## baddeleyite-type HfO2, Pd_Hf defect, charge +1, spin 1/2, about C1 symmetry, nucleus: Hf with 7 O at 2.03 to 2.33 Å, 2.33 Å from the atom with the most spin
DD-PBE0 on HSE06 geometries results
remark: hardly checked against measurements for such a metal; the isotropic part lacks core polarization
isotropic component of the ¹⁷⁷Hf hyperfine tensor: -12.2 MHz
dipolar ¹⁷⁷Hf hyperfine coupling constant T (A∥ = a_iso + 2T): -0.58 MHz